a-InGaZnO4 (low density, 4.75 g/cc), O atom (bonded to 2 In and 1 Ga; to 2 In and 2 Ga without the defect; 2.66 Å from the defect) at an O vacancy holding two H (charge +2; as one H on metal and a hydroxyl; the missing O was bonded to 1 In, 1 Ga and 1 Zn; nearest metals Ga at 1.8 Å, In at 2.1 Å, Zn at 2.6 Å, Ga at 3.1 Å and Zn at 3.8 Å) by HSE06 on r2SCAN geometries (remark: such values missed their lab check; a learned potential made the glass) => quadrupole coupling C_Q of ¹⁷O 5.15 MHz
amorphous In-Ga-Zn oxide (In:Ga:Zn = 2:1:1), O atom (bonded to 1 In, 1 Ga and 2 Zn; 3.53 Å from the defect) at interstitial H (charge +1; as a hydroxyl; nearest metals Ga at 2.3 Å, In at 2.4 Å, Ga at 2.5 Å, Ga at 2.8 Å and In at 3.0 Å) by HSE06 on r2SCAN geometries (remark: such values missed their lab check; a learned potential made the glass) => quadrupole coupling C_Q of ¹⁷O 3.31 MHz
non-crystalline In–Ga–Zn oxide with [In]:[Ga]:[Zn] = 2:2:1, O atom (bonded to 2 In and 1 Ga at 1.83 to 2.16 Å), quenched sample no. 1, free of defects by HSE06 on r2SCAN geometries (remark: such values missed their lab check; a learned potential made the glass) => quadrupole coupling C_Q of ¹⁷O 4.94 MHz
In2O3 (amorphous), O atom (bonded to 3 In; 3.67 Å from the defect) at interstitial H (charge -1; as a hydroxyl; nearest metals In at 2.5 Å, In at 2.5 Å, In at 2.6 Å, In at 2.8 Å and In at 2.8 Å) by LAK on r2SCAN geometries (remark: such values missed their lab check; a learned potential made the glass; it may ionize in a larger cell; metals trap two of the electrons, and in HSE06 such forms are almost never as stable as charge +1; includes a lasting rearrangement of the glass) => quadrupole coupling C_Q of ¹⁷O 4.39 MHz